DFT results

At the r²SCAN level, B3N2As [P63/mmc] (remark: doubtful: it includes the strain energy of another functional's geometry) shows a formation energy per atom of 0.41 eV atom⁻¹.
At the LDA level, grattarolaite (Fe3O7P) (biaxial ε∥ = +2.4%, (0001) plane) (remark: not the ground state) shows a magnetization M of 1.36 μ_B/atom.